Calculated properties

Within GGA-PBEsol, ilmenite LiNbO3 (+0.5% isotropic strain within the (0001) plane) is found to have a strain energy of 0.547 meV atom⁻¹ and an average in-plane stress (tensile positive) of 1.576 GPa.
Within PBEsol+SOC, trigonal Th2N2Se (P-3m1) (uniaxial strain ∥ [1-100]: +1%) is found to have a strain energy of 0.900 meV atom⁻¹ and a uniaxial stress (tension positive) of 1.475 GPa.